Crystal & Space group & System & Theory & Remark & Franck–Condon energy E$_{FC}$ in final charge state +2, from the ground-state geometry of initial charge state +1 [eV] & Huang–Rhys factor for lattice relaxation after the charge-state change +1 → +2, evaluated in charge state +2 \\
\hline
monoclinic hafnium oxide & No. 14 & vanadium incorporated on the hafnium sublattice, overall spin moment 1 μB when the defect charge is +2, 0 μB when it is +1 & DD-r2SCAN & the same atoms are lower as another defect; from an extrapolated curve; such values missed their lab check & 1.19 & 36 \\